- ScHBrCl [P63mc]: r²SCAN ε∞ (r2SCAN) 4.74
- (NH4)2(Br3)Br [P2221]: r²SCAN ε∞ (r2SCAN) 3.45